{"formula": "Ge4SnO5", "sg": "I4", "xc": "SOGGA", "V/N [A^3/atom]": 14}
{"formula": "VMnIrNi", "sg": "Pmmm", "xc": "RPA@PBEsol", "remark": "doubtful: it includes the strain energy of another functional's geometry", "formation enthalpy [eV per atom]": -0.3}
{"formula": "Ti2W3Ni", "sg": "C2", "case": "pressurized to 8 GPa", "xc": "vdW-DF3-opt1", "DOS near EF (about ±0.2 eV) [states/eV per atom]": 0.965}
{"formula": "Ca2IrO4", "sg": "I4/mmm", "xc": "r2SCAN+SOC", "DOS near EF (about ±0.2 eV) [states/eV per atom]": 0.354}
{"formula": "B3AlN3As", "sg": "Pmm2", "xc": "SCAN+rVV10", "DOS near EF (about ±0.2 eV) [states/eV per atom]": 0.083}
{"formula": "WPSe5", "sg": "C2/c", "xc": "PET-MAD-S 1.6 (machine-learned potential)", "remark": "without LO-TO splitting", "highest optical phonon frequency at Γ [cm^-1]": 396}
{"formula": "KAuPSe3", "sg": "C2/m", "case": "uniaxial strain ε = +2.4% along [100]", "xc": "MACE-MPA-0 (machine-learned potential)", "energy relative to the unstrained structure [meV/atom]": 0.848, "longitudinal stress in uniaxial tension (+) or compression (−) [GPa]": 0.369}
{"formula": "MgSe", "sg": "P63/mmc", "xc": "r2SCAN+rVV10", "V/N [A^3/atom]": 24}
{"formula": "TaW2N3", "sg": "R32", "xc": "hybrid DFT (HSE06)", "B0 [GPa]": 403}
{"formula": "Cu6V2S4TeSe3", "sg": "Cm", "case": "+1% biaxial strain in the (001) plane", "xc": "DFT (r2SCAN)", "calculated band gap Eg [eV]": 0.9}
{"formula": "Ba2CdSeO6", "sg": "Fm-3m", "case": "on the lattice of Ba2MgSeO6", "xc": "GW (G₀W₀@r2SCAN)", "calculated Eg^dir [eV]": 2.447, "median photon energy hν for optical transitions [eV]": 11.28}
{"formula": "LuCu2Al3", "sg": "P6/mmm", "xc": "hybrid DFT (HSE06)", "DOS near EF (about ±0.2 eV) [states/eV per atom]": 0.205}